DFT results

Task: estimate the HSE result for Zn3CdS2Te2 [#156].
Answer: computed largest Eg near the Fermi energy 1.314 eV and computed occupied-unoccupied gap 1.314 eV

Q: What does DD-RSH-CAM give for AlSc4YN6 [#25]?
A: The computed largest Eg near the Fermi energy is 1.341 eV and the computed occupied-unoccupied gap is 1.341 eV.

Task: estimate the HSE result for Hg2Zn5Se7 [Imm2].
Answer: computed largest Eg near the Fermi energy 1.377 eV and computed occupied-unoccupied gap 1.377 eV

Task: estimate the HSE06@PBE result for Cd6S5Se [#8].
Answer: computed largest Eg near the Fermi energy 1.928 eV and computed occupied-unoccupied gap 1.928 eV

Q: What does HSE give for O-site N (next to 1 Ga and 1 Si) in catangasite (Ca3Ga3Si2TaO14) (substitution level 1/28) (remark: doubtful)?
A: The computed largest Eg near the Fermi energy is 3.027 eV.

Q: What does PBEsol+D3(BJ) give for P-site Sb (site 3 of 3) in Al4Ga2P3As3 [#8] (substitution level 1/6)?
A: The computed largest Eg near the Fermi energy is 1.087 eV and the computed occupied-unoccupied gap is 1.087 eV.

Task: estimate the LAK result for P substituting for O in AlNbO4 [F-43m] (1 in 16) (remark: doubtful).
Answer: computed largest Eg near the Fermi energy 1.795 eV

Q: What does r2SCAN+D3(BJ) give for a neutral Te vacancy (site 1 of 2) in TaTe2H [R3m] (28-atom cell)?
A: The computed largest Eg near the Fermi energy is 0.480 eV and the computed occupied-unoccupied gap is 0.480 eV.

Q: What does r2SCAN+D3(BJ) give for NaH2I [#11]?
A: The computed largest Eg near the Fermi energy is 5.303 eV and the computed occupied-unoccupied gap is 5.303 eV.

Task: estimate the DD-RSH-CAM result for a neutral Zr vacancy defect in ZrSHCl [#160] (simulation box of 28 atoms).
Answer: computed largest Eg near the Fermi energy 2.555 eV and computed occupied-unoccupied gap 0.000 eV

Task: estimate the CAM-B3LYP result for neutral interstitial H in WLa2O6 [#14] (simulation box of 36 atoms) (remark: doubtful).
Answer: computed largest Eg near the Fermi energy 4.547 eV

Q: What does HSE give for a neutral N vacancy (site 3 of 4) in In3AlN4 [Pc] (32-atom cell)?
A: The computed largest Eg near the Fermi energy is 2.208 eV and the computed occupied-unoccupied gap is 0.000 eV.